DFT results

When Sc2CaCs2S5 (space group No. 160) is calculated with r2SCAN+rVV10, the relative mass loss Δm/m0 for the first S removal step is 3.8 %.

We ran r²SCAN on Al3Ba4B3O13 (space group No. 218) and found that its formation energy from the elements is -3.02 eV/atom.

We ran vdW-DF3-opt2 on BiLuSe3 (space group No. 11) and found that its atomic volume is 27.9 A^3/atom.

We ran r2SCAN+U on NaMn2ScO4 (space group Cmmm) and found that its crystallographic density Dx is 4.48 g cm⁻³.

When ZnTi3C2 MAX phase is calculated with r²SCAN, the net magnetization is 0.00 μB/atom.

When BeZrSi (space group No. 194) is calculated with PBE, the formation energy from the elements is -0.75 eV/atom.

When Ba3V4O12 (space group Cmm2) is calculated with r2SCAN+U, the atomic volume is 13.3 A^3/atom.

We ran r²SCAN on VTa3C4 (space group No. 221) and found that its maximum local magnetic moment is 1.30 μ_B, its μ_0M_s is 0.00 T, its absolute DOS spin polarization at EF is 0.0 % and its energy advantage of parallel spin alignment over the best alternative arrangement is -172 meV per magnetic atom.

We ran r²SCAN on CoFeFrAs2 (space group No. 129) and found that its net magnetization is 0.00 μB/atom.

When TcUK2O6 (space group No. 166) is calculated with r²SCAN, the net magnetization is 0.00 μB/atom.

When NbNa2RbO4 (space group No. 121) is calculated with r²SCAN, the atomic volume is 16.8 A^3/atom.

We ran PBE on Cu2Lu (space group No. 74) and found that its formation energy from the elements is -0.27 eV/atom.